We ran HSE06 on r2SCAN geometries on an O atom (bonded to 1 In, 1 Ga and 2 Zn; 3.64 Å from the defect) at an O vacancy holding two H (charge +2; as one H on metal and a hydroxyl; the missing O was bonded to 2 Ga and 2 Zn; nearest metals Zn at 1.5 Å, Ga at 1.9 Å, Zn at 2.2 Å, Ga at 2.3 Å and Ga at 3.3 Å) in amorphous InGaZnO_x (In/Ga/Zn molar ratio 1/3/2) (remark: such values missed their lab check; a learned potential made the glass) and found that its nuclear quadrupole coupling constant C_Q of ¹⁷O is 3.76 MHz.

When an O vacancy holding one H (charge 0; as H on metal; the missing O was bonded to 2 Ga and 1 Zn; nearest metals Ga at 1.9 Å, Ga at 2.1 Å, Zn at 2.5 Å, Zn at 2.8 Å and Zn at 2.8 Å) in amorphous gallium zinc oxide with an atomic Ga:Zn ratio of 1:5 is calculated with HSE06 (remark: not checked against measurements; a learned potential made the glass; it may ionize in a larger cell), the energy relative to the average of the states with one more and one fewer electron (positive means this form is never stable) is 1.09 eV.